Computed values

Task: estimate the harmonic transition-state theory on rev-vdW-DF2 result for the reaction Ru(cymene)(chd)* → Ru(cyclo[C(C(CH₃)₂)CHCHC(CH₃)CHCH])(chd)* + H* on Ru(0001) precovered with 5.7 CO per nm² (1.59 nm² cell, chd: 1,3-cyclohexadiene, cymene: p-cymene) (remark: this method missed its lab check on clean surfaces' barriers; may be too fast, as any rise to the separated fragments isn't counted).
Answer: base-10 logarithm of the forward reaction rate constant in s⁻¹ at 200 °C 9.9, base-10 logarithm of the forward reaction rate constant in s⁻¹ at 300 °C 10.5 and base-10 logarithm of the forward reaction rate constant in s⁻¹ at 400 °C 10.9

Task: estimate the harmonic transition-state theory on r2SCAN+rVV10//rev-vdW-DF2 result for the surface reaction cyclo[C(CH₃)CH₂CH₂CH₂CH](ads) → cyclo[C(CH₃)CH₂CH₂CHCH](ads) + H(ads) on Ir(100) (remark: the same calculation in rev-vdW-DF2 missed its lab check on barriers).
Answer: base-10 logarithm of the forward reaction rate constant in s⁻¹ at 200 °C 10.2, base-10 logarithm of the forward reaction rate constant in s⁻¹ at 300 °C 10.7, base-10 logarithm of the forward reaction rate constant in s⁻¹ at 400 °C 11.1, log10 of the reverse rate coefficient in s⁻¹ per surface site at 300 °C, for unit coverages of the reacting species 4.7 and log10 of the reactive sticking coefficient at 300 °C 0.0

Q: What does harmonic transition-state theory on rev-vdW-DF2 give for the surface reaction cyclo[C(CHCH)CH(O)CHCHCH](ads) → cyclo[C(CHC)CH(O)CHCHCH](ads) + H(ads) on Rh(100) (remark: this method missed its lab check on barriers)?
A: The base-10 logarithm of the forward reaction rate constant in s⁻¹ at 200 °C is 8.3, the base-10 logarithm of the forward reaction rate constant in s⁻¹ at 300 °C is 9.2, the base-10 logarithm of the forward reaction rate constant in s⁻¹ at 400 °C is 9.8 and the log10 of the reverse rate coefficient in s⁻¹ per surface site at 300 °C, for unit coverages of the reacting species is 7.7.